| Crystal | Symmetry | Theory | Result |
|---|---|---|---|
| orthorhombic BiMg5 | Pmmn | r2SCAN meta-GGA | imaginary dielectric function ε_2 (interband only) at 3 eV 8.6; imaginary dielectric function ε_2 (interband only) at 5 eV 1.8 |
| tetragonal IrYAsO | P4/nmm | r2SCAN meta-GGA | imaginary dielectric function ε_2 (interband only) at 0.5 eV 0.08; imaginary dielectric function ε_2 (interband only) at 0.75 eV 2.0; imaginary dielectric function ε_2 (interband only) at 1 eV 4.0; imaginary dielectric function ε_2 (interband only) at 1.25 eV 5.6; imaginary dielectric function ε_2 (interband only) at 1.5 eV 5.3; imaginary dielectric function ε_2 (interband only) at 2 eV 5.7 |
| tetragonal Pt2PdW | P4/mmm | r2SCAN meta-GGA | imaginary dielectric function ε_2 (interband only) at 3 eV 18; imaginary dielectric function ε_2 (interband only) at 5 eV 7.3 |
| tetragonal ZnAuPd6 | P4/mmm | r2SCAN meta-GGA | imaginary dielectric function ε_2 (interband only) at 0.5 eV 83; imaginary dielectric function ε_2 (interband only) at 0.75 eV 43; imaginary dielectric function ε_2 (interband only) at 1 eV 32; imaginary dielectric function ε_2 (interband only) at 1.25 eV 28; imaginary dielectric function ε_2 (interband only) at 1.5 eV 22; imaginary dielectric function ε_2 (interband only) at 2 eV 17 |
| monoclinic RhMg3Ca | P21/m | r2SCAN meta-GGA | imaginary dielectric function ε_2 (interband only) at 0.5 eV 90; imaginary dielectric function ε_2 (interband only) at 0.75 eV 55; imaginary dielectric function ε_2 (interband only) at 1 eV 40; imaginary dielectric function ε_2 (interband only) at 1.25 eV 26; imaginary dielectric function ε_2 (interband only) at 1.5 eV 16; imaginary dielectric function ε_2 (interband only) at 2 eV 9.7 |
| tetragonal Nb4GeB | P4/mcc | r2SCAN meta-GGA | imaginary dielectric function ε_2 (interband only) at 3 eV 19; imaginary dielectric function ε_2 (interband only) at 5 eV 13 |
| Sc2InSn | P4/mmm | r2SCAN meta-GGA | imaginary dielectric function ε_2 (interband only) at 3 eV 15; imaginary dielectric function ε_2 (interband only) at 5 eV 9.4 |
| tetragonal SnRu5Sc2B2 | P4/mbm | r2SCAN meta-GGA | imaginary dielectric function ε_2 (interband only) at 0.5 eV 76; imaginary dielectric function ε_2 (interband only) at 0.75 eV 49; imaginary dielectric function ε_2 (interband only) at 1 eV 30; imaginary dielectric function ε_2 (interband only) at 1.25 eV 19; imaginary dielectric function ε_2 (interband only) at 1.5 eV 14; imaginary dielectric function ε_2 (interband only) at 2 eV 11 |